DFT results

Crystal; Symmetry; Case; Method; Result
orthorhombic AlSr₂Te₅Y; Cmc2₁, No. 36; Li_Sr defect, position 4a, x/a = 0, y/b = 0.12, z/c = 0.36; r²SCAN+rVV10 with HSE06 band edges; "number of singly occupied orbitals in the +1 charge state 0.00; number of singly occupied orbitals in the 0 charge state 1; number of singly occupied orbitals in the -1 charge state 0.00"
cubic C; Fd3̄m, No. 227; V_C defect; r²SCAN with HSE06 band edges; "number of singly occupied orbitals in the +2 charge state 0.00; number of singly occupied orbitals in the +1 charge state 1; number of singly occupied orbitals in the 0 charge state 2; number of singly occupied orbitals in the -1 charge state 3; number of singly occupied orbitals in the -2 charge state 2"